Formula  Symmetry  Case  Theory  Remark  Effective mass of electrons [m0]  experiment
CdSiCS  P3m1  -  PW91  -  0.31  -
PbZnSSe  P3m1  -  r2SCAN  -  0.40  -
4H-SiC  P63mc  +0.8% biaxial strain in the (11-20) plane  PBE  -  0.35  unstrained SiC (4H, P63mc): electron mass = 0.36 m_e (300 K)
Cs2SnPbCl6  P4/mmm  +2% biaxial strain in the (001) plane  optB88-vdW  -  0.26  -
SnTi5N8  R-3m  on the lattice of SnGe5N8  PBE  -  0.46  -
HgInGaTe4  I-4  +0.75% biaxial strain in the (001) plane  r2SCAN  -  0.12  -
Li16Sb2N8O  R-3  at 6 GPa  PBE  -  0.48  -
Sn2SiS4  P21/c  +1.5% uniaxial strain along [010]  LDA  doubtful  0.84  -
Li2HfTeO6  R3  -  r2SCAN  -  0.77  -
Hf2ZrTiO8  Cm  at 8 GPa  r2SCAN  -  1.04  -
Sc2ZnO4  R3m  -  r2SCAN  -  0.79  -
Pb5SnS3Se3  Cm  -  SCAN  doubtful: the gap is so narrow that the bands may be inverted  0.13  -
Pb2HfZrO6  P4/mmm  at 2 GPa  PBEsol  doubtful  0.26  -
InGa2N3  P3m1  -  PBEsol  doubtful: the differences between the cells may be largely numerical noise or rounding  0.08  -
Tl3I2Br  P-6m2  -  PBE  -  0.27  -
Sr4SSe3  R-3m  -  PBE  -  0.40  -